Computed values

With r²SCAN, we obtain for FeIr2 (I41/amd) a shortest Fe–Ir distance of 2.64 Å.
Calculations on YRuBN (P4/nmm) with r²SCAN yield a shortest B–N distance of 1.48 Å, a shortest Ru–B distance of 2.23 Å and a shortest Y–N distance of 2.32 Å.
Calculations on ordered Zr0.5Ti0.5Co (Cmcm) with r²SCAN yield a shortest Ti–Co distance of 2.59 Å and a shortest Zr–Co distance of 2.65 Å.
Calculations on Mo3 Ta1 (Immm) with r²SCAN yield a d_NN(Mo–Mo) of 2.73 Å and a shortest Ta–Mo distance of 2.76 Å.